Calculated properties

cubic Mo2VNb (space group #216) / LAK / computed band gap 0.00 eV
monoclinic Mg2BaAs2 (space group #12) / DFT-LDA / computed band gap 0.99 eV